Computed values

r2SCAN+rVV10 gives the reaction Mo(NtBu)2(NMe2)2 → Mo(NtBu)2(NMe2)* + NMe2* (Mo(NtBu)2(NMe2)2 = bis(tert-butylimido)bis(dimethylamido)molybdenum) on OH-covered wurtzite CoO(0001) (5.7 bridging OH/nm²) as a model for the native oxide on Co (1.40 nm² supercell) (remark: not checked against measurements) a reaction energy from the separated reactants to the adsorbed products of -1.50 eV.

r2SCAN+rVV10 gives the reaction O-[C4H12NSi]* + Hf(NO3)4 → O-Hf(NO3)3* + [C4H12NSi]NO3 at a full inhibitor layer of bis(dimethylamino)dimethylsilane (bound by SiMe2(NMe2)2 + H* → SiC4H12N* + C2H7N; 1.7 per nm²), less one molecule per cell, on amorphous HfO2 with 6.7×10¹⁴ OH/cm² (1.19 nm² supercell) (remark: one patch of a glass that a learned potential made) a QTAIM charge of the reacting Hf atom at the transition state of 2.69 e.

transition-state theory on optB88-vdW//r2SCAN+rVV10 gives the reaction Ru(tmm)(CO)3 → Ru(tmm)(CO)2* + CO* (Ru(tmm)(CO)3 = tricarbonyl(trimethylenemethane)ruthenium) at a full inhibitor layer of methanesulfonic acid (bound by MeSO3H → CH3SO3* + ½ H2; 5.6 per nm²) on bare TiN(100) surface (surface cell area 1.78 nm², p = 10 Pa) (remark: not checked against measurements; a surface atom is drawn up, over an unknown barrier; from a constrained structure, not a true saddle; its electronic state is in doubt; the final products' energy is unknown; with estimated vibrations) a log₁₀ of the net reaction rate per surface site (s⁻¹) at 150 °C, side reactions ignored of -67.7, a log₁₀ of the net reaction rate per surface site (s⁻¹) at 250 °C, side reactions ignored of -55.2 and a log₁₀ of the net reaction rate per surface site (s⁻¹) at 350 °C, side reactions ignored of -46.7.

transition-state theory on rev-vdW-DF2//r2SCAN+rVV10 predicts that tetrakis(dimethylamido)hafnium adsorbed on a full inhibitor layer of acetone (bound by acetone → C3H5O* + ½ H2; 4.7 per nm²), less one molecule per cell, on bare tungsten(110) (1.48 nm² supercell) (remark: not checked against measurements; with estimated vibrations) has an Arrhenius Ea for molecular desorption at 250 °C of 0.68 eV, a 150 °C rate constant for desorption as the intact molecule, as log10(k/s⁻¹) of 11.0 and a 250 °C rate constant for desorption as the intact molecule, as log10(k/s⁻¹) of 12.6.